Within r2SCAN+D3(BJ), HfZrTiSe₆ (P312, No. 149) (at 2 GPa) is found to have an atomic volume of 23.0 Å³/atom.

Within DFT (PBEsol), Ba₄Se₃Te (I4/mmm, No. 139) (+1% strain along the [110] axis, no transverse cell relaxation) (remark: without LO-TO splitting) is found to have a maximum zone-center phonon frequency (no LO-TO splitting) of 130 cm⁻¹.

Within r2SCAN meta-GGA, Ag₄TiTe₃S (Cm, No. 8) is found to have a formation energy per atom of -0.39 eV per atom.

Sc2AgZn (Cmcm) was studied in HSE06 hybrid DFT, where its density of states within about 0.2 eV of the Fermi energy equals 0.501 states/eV per atom.

Within PBEsol+SOC, ScAuZnAl (F-43m) is found to have a density of states within about 0.2 eV of the Fermi energy of 0.304 states/eV per atom, a Fermi velocity averaged over the Fermi surface of 7.711 10⁵ m/s, a modulus of rigidity (Hill average) of 35.83 GPa, an E_Hill of 97.34 GPa, an elastic stiffness constant C11 of 137.2 GPa and an elastic stiffness constant C12 of 103.4 GPa.

Within r2SCAN meta-GGA, zinc-blende mercury selenide (+2% (110) biaxial strain, out-of-plane dimension fixed) is found to have an E_strained − E_unstrained of 7.839 meV/atom and a mean in-plane stress σ_∥ (positive = tensile) of 2.043 GPa.

Within HSE06 hybrid DFT, PtAu₄ (I4/m, No. 87) (ε_biax = -1.5% in the (100) plane) is found to have a density of states within about 0.2 eV of the Fermi energy of 0.264 states/eV per atom, an E_strained − E_unstrained of 3.705 meV/atom and a mean in-plane stress σ_∥ (positive = tensile) of -2.285 GPa.

Ca2VO4 (I4/mmm) was studied in r2SCAN+rVV10, where its formation energy per atom equals -3.12 eV per atom.

MgLa₂YN (P4/mmm, No. 123) was studied in HSE06 hybrid DFT, where its atomic volume equals 25.7 Å³/atom.

Within HSE12, Ga₂BP₃ (I-4m2, No. 119) is found to have a theoretical bandgap of 1.70 eV.

Zr5Ni3 (P4/mmm) was studied in EAM (force field), where its atomic volume equals 17.5 Å³/atom.

VSe (P63/mmc) (-2.4% biaxial strain in the (0001) plane, other dimensions held) was studied in HSE06 hybrid DFT (remark: not the ground state; without LO-TO splitting), where its maximum zone-center phonon frequency (no LO-TO splitting) equals 274 cm⁻¹.